Calculated properties

Q: What does PET-OMat-S+D3(BJ) (machine-learned potential) give for tetragonal sodium zinc arsenate (space group No. 82)?
A: The elastic constant C44 is 26.85 GPa, the Poisson's ratio (Hill average) is 0.333, the longitudinal speed of sound in a polycrystal is 4.627 km/s, the transverse speed of sound in a polycrystal is 2.315 km/s and the elastic Debye temperature is 313.1 K.

Task: estimate the PBEsol result for tetragonal strontium disulfide (space group No. 140).
Answer: lowest optical phonon at the zone centre (negative if imaginary) 51.10 cm⁻¹, mean lattice thermal conductivity at 300 K 4.351 W/(m K), lattice thermal conductivity across the c axis at 300 K 4.418 W/(m K), lattice thermal conductivity along the c axis at 300 K 4.218 W/(m K) and mean lattice thermal conductivity at 300 K with a single isotope of each element 4.375 W/(m K)

Q: What does PBEsol give for orthorhombic InAl$_{3}$P$_{2}$As$_{2}$ (space group No. 38) (+1.2% strain applied along the [100] axis)?
A: The volume is 22.9 Å³ per atom.

Task: estimate the r2SCAN result for monoclinic Sr$_{2}$CP$_{2}$BrI (space group No. 8).
Answer: formation energy -1.16 eV per atom

Q: What does r2SCAN give for rhombohedral Ag$_{2}$HfWO$_{6}$ (silver hafnium tungsten oxide) (space group No. 148) (keeping the Na$_{2}$HfWO$_{6}$ lattice)?
A: The mean distance to the nearest neighbour is 2.023 Å and the mean distance from the Ag site to its 3 nearest neighbours is 2.380 Å.

Task: estimate the PBEsol result for hexagonal Zr$_{3}$C$_{2}$P (space group No. 194).
Answer: elastic constant C33 373.4 GPa, elastic constant C44 166.0 GPa, Poisson's ratio (Hill average) 0.228, longitudinal speed of sound in a polycrystal 7.741 km/s, transverse speed of sound in a polycrystal 4.594 km/s and elastic Debye temperature 621.7 K

Q: What does r2SCAN give for monoclinic Pb$_{2}$Sn$_{2}$TeS$_{2}$Se (space group No. 8)?
A: The mean distance from S to its 6 nearest neighbours is 2.988 Å and the mean distance from Te to its 6 nearest neighbours is 3.191 Å.

Task: estimate the PET-OMAD-S (machine-learned potential) result for orthorhombic Ti$_{2}$AgB$_{2}$ (titanium silver boride) (space group No. 65).
Answer: bulk modulus 154 GPa